{"compound": "Ti31N38", "space_group": "P-4m2", "method": "r2SCAN meta-GGA", "mean atomic volume [Å³/atom]": 11.4}
{"compound": "AsPS3", "space_group": "P2_1/c", "method": "HSE06+D3", "total magnetic moment per atom [Bohr magnetons per atom]": 0.00}